Computed values

* Be(BF$_{4}$)F (No. 159): r2SCAN net moment 0.00 μB/atom
* CaRu$_{2}$Zn$_{3}$ (No. 191): r2SCAN density 7.32 g/cm³, cohesive energy 3.31 eV/atom, states at Fermi level 0.348 per eV per atom